Simulation summary

(111) surface of aluminum, initially bare, with 4.8 chlorine atoms added per square nanometer, recoil ejection of AlCl from the surface, kick along the outward normal to the group fragment of 1 Al and 1 Cl as a whole with ligands that it shared with its neighbours, which has 9 Al-Al and 1 Cl-Al bonds to the surface and whose Al lies 5.60 Å below the highest atom, 0.83 nm² cell at 0 K, one trajectory after a recoil of 5.005 eV, the departing fragment being the kicked atoms with any ligands that hung on them, less any that have broken away by r2SCAN molecular dynamics => greatest force pulling the departing fragment back 2.97 eV/Å, rise of the departing fragment at the greatest force 1.31 angstrom
fluorinated monoclinic HfO2(001) (7.6 bridging fluorine atoms per square nanometre), modified by replacement of O with 2 fluorine atoms, 0.9 per square nanometre, recoil ejection of HfF3 from the surface, kick along the outward normal to the group HfF3 as a whole with ligands that it shared with its neighbours, which has 4 Hf-O and 3 F-Hf bonds to the surface and whose Hf lies 2.30 Å below the highest atom, 1.06 nm² cell at 0 K, one trajectory after a recoil of 23.94 eV, the departing fragment being the kicked atoms with any ligands that hung on them, less any that have broken away by r2SCAN molecular dynamics (remark: may be off, as the trajectory didn't conserve energy well) => greatest force pulling the departing fragment back 8.94 eV/Å, rise of the departing fragment at the greatest force 0.66 angstrom